Relaxed structures from a DFT study of randomly placed P atoms on Al sites in NiAl (Pm-3m); 2.8 per 100 lattice sites, or 6% of the Al sites

They can include metastable forms, forms that only their symmetry keeps from distorting, and reference structures, such as a clean host or a free molecule. Many lattices were held, and may come from another functional. Learned potentials proposed many of the starting structures, and made any amorphous part.

A periodic cell (100 Al, 106 Ni and 6 P atoms), relaxed in PBEsol with the lattice free:
212
Lattice="0.0006 -11.4653 5.7004 2.8536 -5.7245 -11.3842 14.2927 2.8659 2.8507" pbc="T T T"
Al 4.293 -7.171 -10.024
Ni 2.857 -11.467 -8.515
Ni 2.948 -8.516 -8.437
Ni 5.639 -8.503 -8.438
Ni 2.944 -5.818 -8.441
Ni 5.618 -5.815 -8.445
Ni 8.67 -5.662 -8.411
Ni 11.357 -5.662 -8.435
Al 4.301 -12.9 -7.084
Al 4.309 -10.086 -7.084
Al 7.124 -10.002 -7.147
Al 9.978 -10.006 -7.072
P 4.287 -7.154 -7.085
Al 7.22 -7.16 -7.149
Al 9.992 -7.249 -7.073
Al 12.863 -7.143 -7.111
Al 7.07 -4.309 -7.101
P 10.008 -4.293 -7.088
Al 12.918 -4.292 -7.112
Al 15.743 -4.296 -7.101
Al 4.276 -4.242 -7.09
Ni 2.943 -8.501 -5.773
Ni 11.344 -5.659 -5.752
Ni 8.648 -2.915 -5.764
Ni 11.344 -2.93 -5.752
Ni 5.714 -14.361 -5.654
Ni 2.857 -14.336 -5.678
Ni 2.849 -11.479 -5.678
Ni 11.439 -11.461 -5.67
Ni 11.481 -8.597 -5.685
Ni 14.304 -8.571 -5.681
Ni 5.717 -8.499 -5.683
Ni 5.695 -5.861 -5.704
Ni 2.842 -5.723 -5.684
Ni 8.615 -5.685 -5.703
Ni 14.291 -5.719 -5.677
Ni 14.285 -2.857 -5.697
Ni 5.716 -2.809 -5.702
Ni 5.792 -11.425 -5.607
Ni 8.49 -11.373 -5.598
Ni 2.779 -2.957 -5.617
Ni 8.366 -8.618 -5.514
Al 7.19 -13.014 -4.252
Al 4.297 -12.893 -4.258
Al 9.987 -12.91 -4.254
Al 12.829 -12.932 -4.256
P 7.124 -10.124 -4.253
Al 4.242 -10.006 -4.277
Al 10.055 -10.004 -4.263
Al 12.885 -10.03 -4.257
Al 15.718 -10.033 -4.256
Al 10.051 -7.172 -4.278
Al 12.861 -7.14 -4.274
Al 15.735 -7.146 -4.251
P 7.177 -7.027 -4.324
P 1.434 -4.31 -4.292
Al 4.362 -4.307 -4.283
Al 12.844 -4.272 -4.256
Al 15.651 -4.284 -4.251
Al 7.152 -4.237 -4.302
Al 9.979 -1.41 -4.268
Al 12.842 -1.443 -4.276
Al 15.73 -1.44 -4.33
Al 4.281 -15.787 -4.246
Al 7.149 -15.81 -4.231
Al 4.219 -7.157 -4.207
Al 9.996 -4.292 -4.203
Ni 5.88 -8.571 -3.055
Ni 8.455 -8.573 -2.966
Ni 2.859 -14.309 -2.852
Ni 5.788 -11.402 -2.918
Ni 8.506 -11.378 -2.918
Ni 5.822 -5.815 -2.934
Ni 8.514 -5.8 -2.927
Ni 2.764 -5.644 -2.937
Ni 2.802 -2.95 -2.937
Ni 5.731 -2.859 -2.863
Ni 5.707 -14.342 -2.832
Ni 14.306 -14.331 -2.848
Ni 11.436 -11.452 -2.849
Ni 14.292 -11.477 -2.837
Ni 2.859 -11.448 -2.843
Ni 2.829 -8.606 -2.826
Ni 11.455 -8.58 -2.841
Ni 14.301 -8.589 -2.832
Ni 11.428 -5.728 -2.828
Ni 14.257 -5.732 -2.841
Ni 8.57 -2.852 -2.843
Ni 11.392 -2.851 -2.838
Ni 14.349 -2.781 -2.774
Ni 8.639 -14.438 -2.734
Ni 11.35 -14.391 -2.747
Al 4.318 -9.999 -1.453
Al 4.3 -7.156 -1.456
Al 4.302 -4.324 -1.459
Al 1.44 -1.451 -1.456
Al 4.28 -1.449 -1.451
Al 4.281 -12.879 -1.424
Al 7.157 -12.887 -1.435
Al 12.845 -12.902 -1.416
Al 15.74 -12.921 -1.409
Al 9.985 -12.808 -1.436
Al 1.423 -10.023 -1.419
Al 7.139 -9.996 -1.394
Al 9.984 -9.995 -1.441
Al 12.859 -10.03 -1.412
Al 15.714 -10.033 -1.409
Al 7.142 -7.176 -1.371
Al 9.984 -7.166 -1.431
Al 12.857 -7.163 -1.404
Al 15.718 -7.155 -1.426
Al 1.427 -7.141 -1.429
Al 15.705 -4.358 -1.428
Al 1.439 -4.3 -1.362
Al 7.145 -4.32 -1.425
Al 9.977 -4.31 -1.408
Al 12.85 -4.275 -1.411
Al 7.137 -1.497 -1.416
Al 9.972 -1.42 -1.409
Al 12.788 -1.426 -1.418
Ni 14.365 -2.779 -0.078
Ni 14.385 -0.081 -0.083
Ni 5.771 0.055 -0.081
Ni 8.489 0.079 -0.087
Ni 5.712 -11.455 -0.018
Ni 14.29 -11.478 0.002
Ni 2.878 -11.432 -0.01
Ni 8.571 -11.44 -0.004
Ni 11.419 -11.446 0.013
Ni 2.885 -8.572 -0.012
Ni 5.704 -8.588 0.03
Ni 8.578 -8.576 0.018
Ni 11.412 -8.59 0.008
Ni 14.283 -8.613 0.019
Ni 8.572 -5.751 0.032
Ni 2.881 -5.733 0.006
Ni 5.703 -5.747 0.006
Ni 11.43 -5.723 0.016
Ni 14.278 -5.727 0.006
Ni 2.882 -2.865 -0.015
Ni 5.699 -2.88 -0.005
Ni 8.562 -2.881 0.03
Ni 11.402 -2.85 0.022
Ni 0.008 -0.016 -0.026
Ni 2.863 -0.015 -0.008
Ni 11.413 0.003 0.022
Al 4.29 -12.882 1.429
Al 7.158 -12.877 1.417
Al 1.439 -12.833 1.411
Al 12.877 -10.051 1.443
Al 1.433 -10.006 1.414
Al 4.296 -10.024 1.434
Al 7.139 -10.023 1.385
Al 9.989 -10.021 1.443
Al 15.727 -10.036 1.441
Al 1.435 -7.157 1.426
Al 12.858 -7.161 1.43
Al 4.268 -4.284 1.435
Al 7.139 -4.308 1.432
Al 10 -4.299 1.444
Al 12.868 -4.27 1.417
Al 4.309 -1.411 1.427
Al 7.14 -1.413 1.427
Al 9.96 -1.397 1.438
Al 12.873 -1.433 1.417
Al 7.143 1.423 1.43
Al 9.977 1.434 1.433
Al 12.888 1.408 1.404
Al 4.303 -7.172 1.453
Al 7.138 -7.167 1.466
Al 9.99 -7.176 1.461
Al 1.444 -4.292 1.453
Ni 2.855 -11.454 2.838
Ni 11.424 -11.466 2.844
Ni 14.295 -8.587 2.849
Ni 14.29 -5.705 2.842
Ni 5.73 -2.868 2.82
Ni 11.43 -2.847 2.848
Ni 11.45 -0.001 2.841
Ni 14.377 -11.553 2.923
Ni 5.776 -11.404 2.921
Ni 8.491 -11.397 2.921
Ni 5.783 -8.664 2.937
Ni 8.492 -8.667 2.942
Ni 2.855 -8.588 2.852
Ni 11.452 -8.609 2.854
Ni 2.872 -5.756 2.864
Ni 5.703 -5.709 2.868
Ni 8.564 -5.727 2.879
Ni 11.431 -5.737 2.855
Ni 8.567 -2.864 2.86
Ni 14.293 -2.856 2.87
Ni 14.301 -0.008 2.851
Al 12.885 -10.051 4.275
Al 1.424 -10.036 4.272
Al 4.225 -10.04 4.276
P 7.136 -10.042 4.272
Al 10.06 -10.03 4.28
Al 4.296 -7.178 4.301
Al 10 -7.18 4.285
Al 12.866 -7.163 4.273
Al 7.118 -7.085 4.309
Al 10.017 -4.3 4.279
Al 12.86 -4.293 4.277
Al 12.889 -1.412 4.298
Ni 5.786 -8.7 5.615
Ni 8.494 -8.659 5.619
Ni 11.448 -8.613 5.715
Ni 14.295 -8.592 5.69
Ni 11.436 -5.75 5.704
Ni 14.29 -5.729 5.702
Al 12.867 -7.172 7.123

A periodic cell (100 Al, 106 Ni and 6 P atoms), relaxed in PBEsol with the lattice free:
212
Lattice="-2.8538 5.7192 -11.4217 2.8537 -11.4324 -5.7078 -14.3169 -2.8729 0.0053" pbc="T T T"
Ni -0.08 -5.631 -17.072
Al -7.147 -7.135 -15.758
Al -9.992 -7.153 -15.671
Al -12.827 -7.15 -15.7
Al -4.305 -7.122 -15.709
Al -7.168 -4.3 -15.677
Al -4.374 -4.31 -15.677
P -1.43 -4.275 -15.723
Ni -2.756 -5.619 -14.398
Ni -0.075 -5.64 -14.363
Ni -11.484 -8.58 -14.261
Ni -14.404 -5.811 -14.333
Ni -11.459 -5.715 -14.263
Ni -2.793 -2.953 -14.323
Ni -14.314 -2.858 -14.273
Ni -11.454 -2.88 -14.273
Ni -8.606 -2.856 -14.26
Ni -8.476 -8.488 -14.182
Ni -5.79 -8.467 -14.18
Ni -8.512 -5.783 -14.178
Ni -5.816 -5.774 -14.172
Ni -5.722 -2.865 -14.246
Al -4.198 -7.089 -12.907
Al -1.444 -7.119 -12.911
Al -12.91 -4.309 -12.852
Al -15.738 -1.423 -12.852
Al -12.877 -1.426 -12.853
Al -4.27 -1.437 -12.852
Al -1.432 -1.435 -12.851
Al -12.916 -10.008 -12.849
Al -10.002 -9.932 -12.849
Al -12.933 -7.163 -12.833
Al -10.088 -7.137 -12.836
P -7.156 -7.125 -12.826
Al -10.024 -4.301 -12.829
Al -4.265 -4.312 -12.825
Al -1.449 -4.314 -12.751
Al -7.151 -4.232 -12.814
Al -10.027 -1.428 -12.837
Al -7.161 -1.418 -12.843
Al -7.155 1.422 -12.846
Al -4.285 1.443 -12.847
Ni -8.499 -8.5 -11.496
Ni -8.528 -5.775 -11.466
Ni -11.475 -8.585 -11.425
Ni -0.11 -8.5 -11.364
Ni -5.762 -8.434 -11.439
Ni -5.727 -5.81 -11.417
Ni -14.334 -5.718 -11.389
Ni -11.492 -5.717 -11.405
Ni -14.321 -2.863 -11.429
Ni -11.448 -2.874 -11.408
Ni -8.604 -2.863 -11.403
Ni -5.695 -2.847 -11.426
Ni -2.866 -2.838 -11.395
Ni -14.318 0.015 -11.42
Ni -11.433 0.009 -11.392
Ni -8.603 0.012 -11.397
Ni -5.718 0.012 -11.427
Ni -2.852 0.011 -11.415
Ni -14.28 2.845 -11.394
Ni -11.431 2.844 -11.396
Ni -8.578 2.85 -11.417
Ni -5.74 2.84 -11.421
Ni -2.847 2.86 -11.428
Ni -2.87 -8.402 -11.285
Ni -0.061 -5.794 -11.324
Ni -2.847 -5.843 -11.243
Al -12.891 -1.426 -10.052
Al -7.143 -1.434 -10.052
Al -12.805 -10.05 -10.007
Al -4.297 -10.051 -10.031
Al -9.989 -10.013 -10.023
Al -7.149 -10.035 -10.043
Al -12.897 -7.175 -9.977
Al -10.033 -7.162 -10.004
P -4.41 -7.161 -10.013
P -1.344 -7.135 -9.968
Al -12.898 -4.287 -9.976
Al -10.022 -4.283 -9.974
Al -7.143 -4.301 -9.987
Al -4.302 -4.24 -9.977
Al -1.447 -4.244 -9.963
Al -15.738 -1.426 -9.981
Al -10.018 -1.439 -9.96
Al -4.296 -1.406 -9.976
Al -1.416 -1.392 -9.968
Al -15.745 1.421 -9.978
Al -12.856 1.437 -9.952
Al -7.175 1.436 -9.963
Al -4.307 1.412 -9.983
Al -4.293 4.232 -10.024
Al -7.228 -7.15 -9.924
Al -10.005 1.412 -9.93
Ni -2.87 -8.457 -8.709
Ni -0.079 -8.515 -8.662
Ni -2.887 -5.859 -8.675
Ni -11.435 -11.447 -8.557
Ni -8.571 -11.433 -8.569
Ni -5.736 -11.429 -8.589
Ni -11.431 -8.622 -8.564
Ni -8.61 -8.615 -8.563
Ni -5.665 -8.541 -8.647
Ni -5.639 -5.818 -8.63
Ni -0.055 -5.801 -8.606
Ni -11.454 -5.738 -8.57
Ni -8.628 -5.723 -8.558
Ni -0.001 -2.876 -8.554
Ni -2.849 -2.83 -8.551
Ni -2.86 0.026 -8.555
Ni -5.73 2.858 -8.591
Ni -2.877 2.851 -8.566
Ni -14.249 -2.775 -8.484
Ni -11.55 -2.806 -8.501
Ni -8.487 -2.832 -8.512
Ni -5.774 -2.793 -8.506
Ni -11.538 -0.09 -8.491
Ni -8.478 -0.097 -8.486
Ni -5.804 -0.05 -8.481
Ni -14.26 -0.049 -8.488
Al -7.143 -10.004 -7.152
Al -4.292 -9.994 -7.166
Al -1.449 -9.984 -7.161
Al 1.396 -9.985 -7.22
Al -7.128 -4.391 -7.163
Al -4.28 -4.315 -7.156
Al -1.448 -4.321 -7.153
P -7.138 -1.468 -7.15
Al -10.021 -12.874 -7.11
Al -10.03 -10.048 -7.112
Al -12.892 -7.194 -7.145
Al -10.025 -7.172 -7.134
Al -7.156 -7.18 -7.131
Al -4.286 -7.174 -7.081
Al -1.44 -7.181 -7.074
Al 1.418 -7.169 -7.138
Al -12.89 -4.364 -7.136
Al -10.028 -4.282 -7.142
Al -10.009 -1.467 -7.147
P -12.89 -1.433 -7.145
Al -4.234 -1.431 -7.139
Al -1.41 -1.411 -7.133
Al -9.985 1.347 -7.13
Al -4.34 1.448 -7.118
Al -7.152 1.523 -7.11
Al -1.506 1.466 -7.119
Ni -14.248 -2.783 -5.787
Ni -11.545 -2.809 -5.781
Ni -8.492 -2.829 -5.789
Ni -5.78 -2.828 -5.794
Ni -14.21 -0.07 -5.79
Ni -11.518 -0.092 -5.787
Ni -8.48 -0.119 -5.788
Ni -5.806 -0.113 -5.79
Ni -8.562 -11.443 -5.691
Ni -5.733 -11.428 -5.716
Ni -2.881 -11.418 -5.742
Ni 0.039 -11.35 -5.661
Ni -11.46 -8.6 -5.712
Ni -8.594 -8.615 -5.702
Ni -5.73 -8.604 -5.686
Ni -2.877 -8.597 -5.676
Ni -11.447 -5.727 -5.709
Ni -8.599 -5.727 -5.714
Ni -5.714 -5.74 -5.7
Ni -2.862 -5.729 -5.691
Ni -0.014 -5.726 -5.718
Ni -2.845 -2.878 -5.723
Ni -0.004 -2.873 -5.72
Ni -2.874 0.008 -5.716
Ni -11.545 -11.517 -5.64
Ni 0.046 -8.651 -5.625
Al -10.044 -10.033 -4.275
Al -7.15 -10.032 -4.252
Al -10.026 -7.16 -4.283
Al -7.169 -7.161 -4.281
Al -4.298 -7.158 -4.255
Al -1.427 -7.164 -4.257
Al -12.889 -7.147 -4.281
Al 1.416 -7.093 -4.274
Al -12.892 -4.286 -4.291
Al -10.024 -4.269 -4.32
Al -7.155 -4.3 -4.297
Al -4.301 -4.287 -4.297
Al -1.429 -4.287 -4.277
Al -4.301 -1.456 -4.3
Al -10.011 -1.447 -4.311
Al -1.422 -1.412 -4.305
Al -4.34 1.363 -4.312
Al -1.428 1.444 -4.312
Al -7.15 -1.465 -4.225
Al -12.873 -1.44 -4.219
Ni -11.452 -5.703 -2.866
Ni -8.595 -5.717 -2.87
Ni -5.736 -5.709 -2.857
Ni -14.325 -2.864 -2.851
Ni -8.603 -2.884 -2.865
Ni -2.871 -2.86 -2.858
Ni -0.004 -2.826 -2.857
Ni -5.72 -0.024 -2.853
Ni -2.878 -0.001 -2.883
Ni -2.855 -5.717 -2.843
Ni -0.004 -5.705 -2.839
Ni -11.436 -2.871 -2.848
Ni -5.721 -2.886 -2.848
Al -12.897 -4.27 -1.41
Al -10.016 -4.298 -1.417
Al -7.165 -4.294 -1.419
Al -10.006 -1.441 -1.425
Al -7.163 -1.442 -1.433
Al -4.283 -1.42 -1.419
Al -1.446 -1.415 -1.427

A periodic cell (100 Al, 106 Ni and 6 P atoms), relaxed in PBEsol with the lattice free:
212
Lattice="-0.0051 -5.6973 11.4253 -8.5784 8.5607 5.7239 -11.4268 -8.5541 -2.8553" pbc="T T T"
Al -12.86 -7.136 -1.437
Al -9.982 -7.116 -1.442
Ni -8.508 -5.61 -0.091
Ni -8.505 -2.936 -0.1
Ni -5.794 -2.939 -0.081
Ni -11.401 -8.544 -0.027
Ni -14.294 -5.721 0.005
Ni -11.421 -5.703 -0.006
Al -12.84 -7.137 1.426
Al -9.998 -7.116 1.434
Al -15.717 -4.298 1.439
Al -12.852 -4.28 1.435
Al -9.988 -4.269 1.419
Al -4.306 -4.266 1.423
Al -12.86 -1.417 1.45
Al -9.98 -1.443 1.401
Al -7.15 -1.446 1.431
Al -4.318 -1.447 1.415
Al -1.428 -1.419 1.403
Al -4.301 1.415 1.431
Al -7.151 -4.276 1.501
Ni -2.871 -2.836 2.845
Ni -2.861 -0.004 2.838
Ni -17.077 0.086 2.781
Ni -14.348 0.07 2.814
Ni -11.476 -8.627 2.945
Ni -8.583 -8.544 2.861
Ni -14.28 -5.698 2.855
Ni -11.401 -5.677 2.859
Ni -8.601 -5.691 2.899
Ni -5.707 -5.688 2.882
Ni -17.143 -2.869 2.874
Ni -14.278 -2.865 2.887
Ni -8.584 -2.859 2.891
Ni -5.722 -2.852 2.907
Ni -11.424 -2.849 2.862
Ni -11.425 0.008 2.858
Ni -8.566 -0.007 2.85
Ni -5.727 -0.014 2.877
Ni -8.556 2.842 2.874
Ni -5.719 2.832 2.864
Ni -11.487 -11.318 2.953
Al -12.846 -7.072 4.232
Al -7.138 -7.115 4.235
Al -10.012 -1.411 4.236
Al -1.417 -1.417 4.223
P -12.859 -9.967 4.296
Al -9.912 -9.965 4.34
Al -10.008 -7.137 4.319
Al -15.704 -4.295 4.308
Al -12.832 -4.257 4.32
Al -7.17 -4.263 4.342
Al -4.284 -4.262 4.326
Al -18.554 -1.4 4.271
Al -15.725 -1.419 4.286
Al -12.863 -1.403 4.288
Al -7.165 -1.421 4.317
Al -4.274 -1.419 4.302
Al -15.731 1.384 4.344
Al -12.861 1.429 4.299
Al -10.003 1.427 4.298
Al -7.159 1.407 4.308
Al -4.27 1.405 4.301
Al -12.836 4.277 4.263
Al -9.987 4.283 4.296
Al -7.131 4.27 4.293
Al -10.011 -4.293 4.351
Ni -11.507 -11.309 5.647
Ni -14.361 2.932 5.64
Ni -11.552 -8.58 5.716
Ni -14.178 -8.542 5.723
Ni -17.158 -2.85 5.716
Ni -14.298 -2.831 5.705
Ni -5.712 -2.835 5.727
Ni -17.169 0.003 5.743
Ni -14.299 0.016 5.725
Ni -5.712 0.019 5.723
Ni -5.714 2.827 5.731
Ni -11.443 2.871 5.714
Ni -8.571 2.86 5.721
Ni -11.444 5.716 5.706
Ni -8.553 5.723 5.709
Ni -8.459 -8.48 5.777
Ni -14.216 -5.756 5.78
Ni -11.519 -5.799 5.805
Ni -8.496 -5.792 5.806
Ni -5.775 -5.741 5.792
Ni -11.352 -2.753 5.797
Ni -8.685 -2.758 5.807
Ni -2.78 -2.771 5.792
Ni -2.774 -0.063 5.785
Ni -11.389 -0.03 5.78
Ni -8.667 -0.045 5.795
Al -9.995 -9.971 7.137
Al -15.769 -7.123 7.137
P -12.883 -7.147 7.134
Al -15.715 -4.274 7.131
Al -4.281 -4.265 7.142
Al -1.425 -4.332 7.148
Al -12.848 -4.202 7.145
Al -12.879 1.463 7.142
Al -10.012 4.307 7.146
Al -7.149 4.279 7.149
Al -12.881 -10.035 7.205
Al -10.004 -7.187 7.152
P -7.108 -7.124 7.153
Al -4.245 -7.134 7.154
Al -10.019 -4.363 7.157
Al -7.168 -4.191 7.152
Al -18.589 -1.417 7.165
Al -15.734 -1.41 7.151
Al -12.917 -1.397 7.15
P -10.036 -1.387 7.158
Al -7.114 -1.4 7.152
Al -4.316 -1.397 7.159
Al -7.169 1.428 7.155
Al -4.272 1.426 7.156
Al -15.733 1.46 7.151
Al -10.025 1.509 7.16
Ni -14.243 -8.468 8.519
Ni -11.547 -8.496 8.515
Ni -14.219 -5.765 8.482
Ni -11.532 -5.81 8.509
Ni -8.488 -5.786 8.498
Ni -5.775 -5.734 8.499
Ni -11.369 -2.765 8.519
Ni -8.688 -2.756 8.501
Ni -2.8 -2.783 8.502
Ni -11.387 -0.037 8.526
Ni -8.674 -0.046 8.515
Ni -11.443 -11.405 8.579
Ni -8.483 -11.386 8.561
Ni -8.439 -8.575 8.573
Ni -5.814 -8.552 8.564
Ni -17.171 -5.685 8.567
Ni -2.872 -5.718 8.572
Ni -17.142 -2.841 8.578
Ni -14.288 -2.835 8.573
Ni -5.702 -2.83 8.572
Ni -14.288 0.028 8.576
Ni -5.731 0.021 8.579
Ni -11.454 2.892 8.595
Ni -8.59 2.884 8.592
Ni -5.737 2.851 8.573
Ni -8.567 5.721 8.562
Al -10.059 -9.953 9.95
Al -15.698 -4.293 9.924
Al -12.887 -9.975 10.01
P -7.141 -9.986 9.967
Al -15.718 -7.105 10.005
Al -10 -7.141 9.97
Al -7.141 -7.071 10.044
Al -4.312 -7.134 9.988
Al -18.58 -4.253 10.018
Al -12.852 -4.28 9.979
Al -10.012 -4.295 9.952
Al -4.297 -4.274 9.967
Al -1.45 -4.279 9.985
Al -7.166 -4.248 9.968
Al -15.698 -1.417 10.009
Al -12.884 -1.418 10.023
Al -7.163 -1.415 9.988
Al -4.282 -1.408 9.998
Al -12.856 1.436 10.008
Al -10.018 1.435 10.01
Al -7.181 1.424 9.993
Al -10.006 4.311 10.023
Al -7.168 4.308 10.023
Al -12.895 -7.107 10.084
Al -10.019 -1.414 10.068
Ni -14.304 -8.556 11.449
Ni -11.441 -8.544 11.426
Ni -11.405 -5.702 11.408
Ni -8.583 -5.682 11.405
Ni -5.723 -5.687 11.429
Ni -2.893 -5.711 11.406
Ni -11.446 -2.856 11.423
Ni -2.891 -2.871 11.439
Ni -8.573 -2.85 11.418
Ni -5.713 -2.843 11.401
Ni -11.456 -0.005 11.448
Ni -8.572 0 11.445
Ni -5.727 0.011 11.427
Ni -11.43 2.859 11.435
Ni -8.571 2.852 11.438
Ni -17.079 -5.611 11.5
Ni -14.367 -5.627 11.525
Ni -17.063 -2.925 11.492
Ni -14.333 -2.949 11.471
Ni -14.33 0.095 11.487
Al -7.146 -4.277 12.848
Al -18.638 -4.229 12.849
Al -15.697 -1.432 12.803
Al -4.288 -1.413 12.844
Al -15.72 -7.18 12.87
P -15.713 -4.264 12.87
Al -12.81 -4.269 12.867
Al -9.993 -4.272 12.851
Al -12.878 -1.432 12.861
Al -10.002 -1.43 12.872
Al -7.142 -1.431 12.853
Al -9.997 1.415 12.864
Al -7.127 1.448 12.874
Ni -20.001 -5.685 14.27
Ni -14.4 -2.858 14.29
Ni -11.421 -2.847 14.299
Ni -11.429 -0.006 14.296
Ni -8.55 0.005 14.295
Ni -5.714 -0.003 14.278
Ni -8.571 2.845 14.295
Al -10.008 1.43 15.713
Al -7.126 1.444 15.713
